InAl4PAs4 (space group R3m, rhombohedral), under uniaxial strain of +0.75% in the [0001] direction | DFT (PBEsol) | lowest ω_opt(Γ) (< 0 if imaginary) 40.01 cm⁻¹
Li6YLuSb4 (space group C2/m, monoclinic) | PET-OMAD-S (machine-learned potential) | lowest ω_opt(Γ) (< 0 if imaginary) 53.04 cm⁻¹
Sc6YInO12 (space group R-3), on the lattice of Sc6YGaO12 | r2SCAN meta-GGA | lowest ω_opt(Γ) (< 0 if imaginary) 107.5 cm⁻¹
LaCoCd5 (space group P4/mmm, tetragonal) | r2SCAN meta-GGA (remark: doubtful: the run may have ended in a false, metastable or unconverged electronic or spin state) | lowest ω_opt(Γ) (< 0 if imaginary) -29.08 cm⁻¹
AlSiTe3 (space group C2/m), +0.5% biaxial strain in the (001) plane | r²SCAN+rVV10 | lowest ω_opt(Γ) (< 0 if imaginary) 67.11 cm⁻¹
Ti3InN (space group Pm-3m, cubic) | HSE06 hybrid DFT | lowest ω_opt(Γ) (< 0 if imaginary) 114.3 cm⁻¹
RbLaIn2Cl6 (space group R3, rhombohedral) | HSE06 hybrid DFT | lowest ω_opt(Γ) (< 0 if imaginary) 36.21 cm⁻¹
MgAuAgIn (space group F-43m, cubic) | DFT (PBEsol) | lowest ω_opt(Γ) (< 0 if imaginary) 75.98 cm⁻¹
BaSrMgP2 (space group Cmc21, orthorhombic) | r2SCAN meta-GGA | lowest ω_opt(Γ) (< 0 if imaginary) 64.65 cm⁻¹
HgGaAlS3Se (space group P1, triclinic), biaxially strained by -3% in the (010) plane, cell otherwise fixed | DFT (PBEsol) | lowest ω_opt(Γ) (< 0 if imaginary) 54.17 cm⁻¹ | average ε_∞ 7.218 | zero-frequency electronic refractive index (directional average) 2.687
LiIO3 (space group P63, hexagonal), +0.8% biaxial strain parallel to (0001) | r2SCAN meta-GGA | lowest ω_opt(Γ) (< 0 if imaginary) 89.74 cm⁻¹ | Tr(κ_L)/3 at 300 K 1.977 W/(m·K) | phonon thermal conductivity κ_ph in the plane normal to c at 300 K 1.915 W/(m·K) | c-axis κ_lat at 300 K 2.103 W/(m·K) | κ_l,avg (300 K, no isotope scattering) 1.981 W/(m·K) [experiment: unstrained LiIO3 (P63): thermal conductivity 0.65 W/(m K) (along c, 300 K); unstrained LiIO3 (α, P63): thermal conductivity 0.65 W/(m K) (single crystal, along c), thermal conductivity 1.27 W/(m K) (single crystal, in the basal plane)]
Li4OBr2 (space group I4/mmm, tetragonal) | DFT (PBEsol) | lowest ω_opt(Γ) (< 0 if imaginary) 88.53 cm⁻¹ | average ε_∞ 3.581 | zero-frequency electronic refractive index (directional average) 1.892 | n_e − n_o 0.001
Ti2TaSn (space group Fm-3m) | MACE-MPA-0 (machine-learned potential) | lowest ω_opt(Γ) (< 0 if imaginary) 127.9 cm⁻¹
Fr2KSbH2F4 (space group I4/mmm) | HSE06 hybrid DFT | lowest ω_opt(Γ) (< 0 if imaginary) -165.0 cm⁻¹
K3ScCl6 (space group R-3), +0.8% uniaxial strain along [0001] | DFT (PBEsol) | lowest ω_opt(Γ) (< 0 if imaginary) 56.50 cm⁻¹
RuAl2 (space group Fddd, orthorhombic), -0.5% biaxial strain parallel to (100) | DFT (PBEsol) | lowest ω_opt(Γ) (< 0 if imaginary) 131.9 cm⁻¹
MgGeN2 (space group P3m1, trigonal) | DFT (PBEsol) | lowest ω_opt(Γ) (< 0 if imaginary) 157.4 cm⁻¹
RbAlPH (space group P63mc), +3% biaxial strain in the (0001) plane | DFT (PBEsol) | lowest ω_opt(Γ) (< 0 if imaginary) 62.03 cm⁻¹
Ni2B (space group I4/mcm), at 1.5 GPa | r2SCAN meta-GGA | lowest ω_opt(Γ) (< 0 if imaginary) 162.4 cm⁻¹
YCdGa (space group P63mc, hexagonal), P = 4 GPa | DFT (PBEsol) | lowest ω_opt(Γ) (< 0 if imaginary) 102.4 cm⁻¹
CuAuCdGeTe4 (space group I-4) | DFT (PBEsol) | lowest ω_opt(Γ) (< 0 if imaginary) 27.83 cm⁻¹
Sc4As3S (space group Cmmm, orthorhombic) | DFT-LDA | lowest ω_opt(Γ) (< 0 if imaginary) 117.3 cm⁻¹
RuO4 (space group C2/c, monoclinic) | MACE-MPA-0+D3(BJ) (machine-learned potential) | lowest ω_opt(Γ) (< 0 if imaginary) 45.54 cm⁻¹
NaTlInNbTe4 (space group I222, orthorhombic) | r2SCAN meta-GGA | lowest ω_opt(Γ) (< 0 if imaginary) 23.56 cm⁻¹